compound  space group  method  remark  result
LiSb₃O₄Br₂  No. 38  DFT-r2SCAN  -  mean Bader basin volume (Li) 3.9 Å³; mean Bader basin volume (Sb) 17.6 Å³; mean Bader basin volume (O) 13.5 Å³; mean Bader basin volume (Br) 32.7 Å³
silver diphosphide  No. 12  DFT-r2SCAN  -  mean Bader charge (Ag) 0.24 e; mean Bader charge (P) -0.12 e
C₂H₈Cl₂MnN₄O₂  No. 45  DFT-HSE06  -  calculated least direct gap 5.72 eV
SrCa₂PbBr₈  No. 10  r2SCAN+rVV10 shifted to the HSE06 gap  -  refractive index at long wavelengths 1.87; electronic permittivity 3.50; refractive index at 589 nm 1.92; birefringence at long wavelengths 0.025; birefringence at 589 nm 0.026; Abbe number 24
DyH₂Br  No. 166  DFT-HSE06  4f levels left out  calculated least direct gap 2.71 eV
Pd₃CuAu  No. 15  DFT-r2SCAN  -  mean interband ε2 from 800 to 2500 nm 45
Sr3Lu4O9  R32  DFT-HSE06  -  calculated band gap 4.71 eV
BaMgPt₂Si₂  No. 164  DFT-r2SCAN  -  interband ε2 (3 eV) 8.9; interband ε2 (5 eV) 6.3
Rh₄AuIn₅  No. 123  DFT-r2SCAN  -  absorption of a small sphere in water (400 to 700 nm) 21 μm²/μm³; absorption of a small sphere in water (700 to 1350 nm) 6.4 μm²/μm³
SrPdAgZn  No. 160  DFT-r2SCAN  -  shear modulus 23.2 GPa; Young's modulus 60.8 GPa; Poisson ratio 0.31; density 6.65 g/cm³; hydrostatic bulk modulus 50.7 GPa; universal anisotropy index 0.57
Zr₆CuC₄  No. 63  DFT-r2SCAN  -  electrons per atom (filled shells, Zr 4d) 2.9; band centre from the Fermi level (filled shells, Zr 4d) -2.51 eV; electrons per atom (filled shells, Cu 3d) 9.6; band centre from the Fermi level (filled shells, Cu 3d) -3.55 eV; electrons per atom (filled shells, C 2p) 3.3; band centre from the Fermi level (filled shells, C 2p) -2.80 eV
BaNiCo₃O₈  No. 166  r2SCAN+U  -  shear modulus 43.0 GPa; Young's modulus 108 GPa; Poisson ratio 0.26; density 4.71 g/cm³; hydrostatic bulk modulus 72.0 GPa; universal anisotropy index 3.5
anhydrous calcium sulfate  No. 180  DFT-r2SCAN  -  hole mass (in the ab plane) 5.4 m_e; hole mass (along c) 3.8 m_e
Y3Sc2Ag3  Immm  DFT-r2SCAN  -  unscreened plasma energy of free electrons 3.22 eV; least unscreened plasma energy over polarisations 2.59 eV; lowest plasmon 11.64 eV; plasmonic quality −ε1/ε2 at 633 nm 0.39; sunlight absorbed by an opaque piece 41 %; daylight through a 10 nm film 40 %
V₃Mn₂Al₃  No. 71  DFT-r2SCAN  -  mean interband ε2 from 800 to 2500 nm 27
ScRh₂Sn  No. 123  DFT-r2SCAN  -  mean Bader basin volume (Sc) 9.8 Å³; mean Bader basin volume (Rh) 19.4 Å³; mean Bader basin volume (Sn) 17.3 Å³